DFT results

PBEsol run on Sn₆SiO₈ [F4̄3m, no. 216] finished: elastic constant C44 = 28.10 GPa, Poisson's ratio (Hill average) = 0.286
PBEsol run on Al₄Np [Imma, no. 74], (100) slab, film 4.4 angstroms in thickness (remark: not the ground state; doubtful: the result may have an error that comes from the set-up or the analysis) finished: largest spin moment on one atom = 3.694 μB
PBEsol run on Al₃MnY₃Si₂ [P6̄2m, no. 189] (remark: not the ground state) finished: volume = 19 Å³/atom
HISS run on ZnSc₂ [I4/mmm, no. 139], (100) slab, film 8.1 angstroms in thickness finished: density of states within about 0.2 eV of the Fermi level = 0.698 states/eV per atom
MVS run on RhV₃Hf₂ [R3̄m, no. 166], Zr_Hf center, substituted fraction x = 1/8 (remark: doubtful: the average over energy may be far from the value at the Fermi level itself, and can even change the other way) finished: density of states within about 0.4 eV of the Fermi level = 0.751 states/eV per atom
PBEsol run on NbAu4 [I4/m], (110) surface, 9.0 Å film finished: density of states within about 0.2 eV of the Fermi level = 0.588 states/eV per atom
r2SCAN+rVV10 run on Zr10Si7 [P-31m] finished: density of states within about 0.4 eV of the Fermi level = 0.562 states/eV per atom
HSE06 run on Au5GaSn4 [P1], In substituting for Sn (site 2 of 4), 1 in 12 (remark: doubtful: it includes the strain energy of another functional's geometry) finished: substitution energy = -0.3 eV
HSE06 run on TiHfN [C2/m, no. 12], Hfᵢ× center, 36-atom supercell finished: density of states within about 0.4 eV of the Fermi level = 0.438 states/eV per atom
AM05 run on B5N3P2 [Imm2], Zn substituting for B (next to 4 N), 1 in 35 (remark: doubtful: it includes the strain energy of another functional's geometry) finished: substitution energy = 1.1 eV
r2SCAN run on CuSr₂O₂ClI [I4mm, no. 107], (100) slab, film 9.9 angstroms in thickness finished: mean distance to the nearest neighbour = 2.411 Å, distance between the film's outermost nuclei = 9.025 Å, shortest distance between two atoms = 1.901 Å
PBEsol run on Al₂BAs₃ [Imm2, no. 44], P_As center (next to 2 Al and 2 B), substituted fraction x = 1/27 finished: calculated widest gap near the Fermi level = 0.591 eV, calculated gap between filled and empty levels = 0.591 eV
PET-MAD-S 1.6 (machine-learned potential) run on PtTi₂Si₂ [P4/mbm, no. 127], (100) slab, film 9.3 angstroms in thickness finished: surface energy = 2.1 J/m2
r2SCAN run on CoZrSi [P2₁/m, no. 11], (010) slab, film 7.5 angstroms in thickness finished: mean distance to the nearest neighbour = 2.383 Å, distance between the film's outermost nuclei = 6.098 Å, shortest distance between two atoms = 2.226 Å
r2SCAN+D3(BJ) run on Sn₂Zr₃HfS₄Se₈ [Cm, no. 8] finished: mean distance from Hf to its 6 nearest neighbours = 2.660 Å, mean distance from Zr to its 6 nearest neighbours = 2.648 Å
PBEsol run on Co₃Ir₂ [I4/mmm, no. 139] finished: bulk modulus = 279 GPa
r2SCAN run on Hf₄C₃S [R3̄m, no. 166], Hᵢ× center, 32-atom supercell finished: largest shift of a host atom = 0.275 Å
HSE06 run on MoTiV₂O₈ [Cmm2, no. 35] (remark: doubtful: it includes the strain energy of another functional's geometry) finished: formation energy = -2.5 eV/atom
LDA run on TiSnS3Se, neutral Se vacancy (next to 2 Sn and 1 Ti) in a sheet, 36-atom cell (remark: doubtful) finished: work function = 5.7 eV
r2SCAN+rVV10 run on ZnNa₂PH [P2₁/m, no. 11], (100) slab, film 17.9 angstroms in thickness finished: surface energy = 0.4 J/m2
HSE06 run on Ag₆YMg₅ [P2/m, no. 10], (001) slab, film 21.3 angstroms in thickness (remark: doubtful: it includes the strain energy of another functional's geometry) finished: surface energy = 0.9 J/m2
r2SCAN+D3(BJ) run on Pt₅Se₇Te₃ [Cm, no. 8], sheet, 1-layer finished: cleavage energy = 0.5 J/m2
LDA run on AgSe₂O₅ [P1̄, no. 2], Cu_Ag center, substituted fraction x = 1/4 (remark: doubtful: it includes the strain energy of another functional's geometry) finished: substitution energy = -0.8 eV
r2SCAN run on Ir₂Y₅LaO₁₄ [C2/m, no. 12] finished: density of states within about 0.4 eV of the Fermi level = 0.220 states/eV per atom, spin polarisation near the Fermi level = -79.41 %, largest spin moment on one atom = 1.047 μB